First-principles data

Q: What does r²SCAN+SOC give for Au₂IrSc [P4/mmm]?
A: The density of states within about 0.4 eV of the Fermi level is 0.184 states/eV per atom.

Task: estimate the SCAN result for GaNaO₂ [I-42d].
Answer: calculated band gap 3.34 eV

Q: What does SCAN+rVV10 give for Fe2Sb3 [R-3c]?
A: The density of states within about 0.2 eV of the Fermi level is 0.667 states/eV per atom, the spin polarisation near the Fermi level is -28.29 % and the largest spin moment on one atom is 1.476 μB.

Q: What does r²SCAN+D3(BJ)-ATM give for a sheet of Pt3Se4Te2 [Cm] (2 layers) (remark: doubtful)?
A: The ionization energy is 4.44 eV.

Q: What does DFT-r2SCAN give for a (001)-oriented surface of MoSi₂O₆ [C2/c] (slab thickness = 4.9 Å)?
A: The surface energy is 2.01 J/m².

Task: estimate the vdW-DF3-opt2 result for a (001)-oriented surface of Al₂PdPt₈ [C2/m] (slab thickness = 11.9 Å).
Answer: work function 5.22 eV

Task: estimate the DFT-r2SCAN result for a nitrogen-for-oxygen substitution (NO) in PdRb₂O₂ [Immm] (substitution level 1/14).
Answer: substitution energy 3.54 eV

Task: estimate the DFT-HSE06 result for a scandium-for-nickel substitution (ScNi) in NiLaO₃ [R-3c] (with 12.5% scandium) (remark: doubtful: the cell isn't fully relaxed).
Answer: density of states within about 0.4 eV of the Fermi level 0.086 states/eV per atom, spin polarisation near the Fermi level 100 %, net spin moment of the cell 7 μB and largest spin moment on one atom 1.560 μB

Task: estimate the DFT (LDA) result for Ni₄LaSi₂ [I4/mcm] (remark: doubtful: it includes the strain energy of another functional's geometry).
Answer: formation energy -0.65 eV per atom

Q: What does r²SCAN+rVV10 give for a bismuth-for-tellurium substitution (BiTe) (site 3 of 4) in Mo₃TiTe₈ [Pmm2] (substitution level 1/16)?
A: The lattice constant a is 3.527 Å, the lattice constant b is 14.26 Å, the lattice constant c is 6.203 Å, the mean distance from the doped site to its 3 nearest neighbours is 2.969 Å and the change in volume per atom is -0.033 %.

Q: What does DFT-r2SCAN give for a (110)-oriented surface of L21-AlNi₂Ti (slab thickness = 4.1 Å)?
A: The work function is 4.33 eV.

Task: estimate the DFT-HSE06 result for ZnMgSi₂P₄ [I-4].
Answer: calculated band gap 2.04 eV